Calculated properties

Crystal  Symmetry  Case  Method  Result
rocksalt lanthanum monoantimonide  -  -  rev-vdW-DF2  crystallographic density Dx 6.29 g/cm³; energy above the lowest-energy combination of other phases -211 meV/atom; DOS at EF 0.12 per eV per atom
Tl2HgGeTe4  I-42m  -  hybrid DFT (HSE06)  calculated Eg (direct) 0.69 eV
Fe2Co2Al7  R-3m  u: 5.6, double counting: fixed, bands: pbesol, kelvin: 600  PBEsol+DMFT at 600 K with U = 5.6 eV and a fixed double counting, paramagnetic  energy gap from paramagnetic DMFT 0.0 eV; mass renormalisation factor within DMFT 2.01; linear specific-heat coefficient γ (DMFT, per f.u.) 37.9 mJ/(mol K²); largest long-lived local moment along one axis in paramagnetic DMFT 1.00 μ_B; largest single-axis instantaneous local moment from dynamical mean-field theory 1.88 μ_B
Na2PtH6  Fm-3m  -  DFT (r2SCAN)  crystallographic density Dx 4.28 g/cm³; energy above the lowest-energy combination of other phases -87 meV/atom; cohesive energy (E_coh) 2.86 eV/atom
RbHgAs  P63/mmc  -  the relaxation of a second structure type (r2SCAN+rVV10)  calculated Kohn–Sham gap change on transformation to the half-Heusler phase 0.00 eV; volumetric change ΔV/V on adopting the C1_b (half-Heusler) structure -1.5 %
MnNiAl2  P4/mmm  (110) surface  DFT (r2SCAN)  electron work function 4.59 eV
Be4Te3Se  P-4m2  -  r2SCAN+rVV10  formation energy per atom -0.55 eV/atom
CdSn2As2  R-3m  -  r2SCAN+rVV10  formation energy per atom -0.11 eV/atom
AgMo6S8  R-3  -  DFT (r2SCAN)  net spin moment 0.00 μ_B/atom
Mg2ZnP2  P3m1  -  AFQMC on the volume (with the RPA's size correction)  bulk modulus K calculated with AFQMC 66.5 GPa; equilibrium volume V0 from auxiliary-field QMC 18.29 A^3/atom; AFQMC volume correction 0.0 %
Ba3P2O6  P-1  -  DFT (r2SCAN)  formation energy per atom -2.76 eV/atom
BaPd2InSn  P4/nmm  (201) surface  DFT (r2SCAN)  electron work function 3.28 eV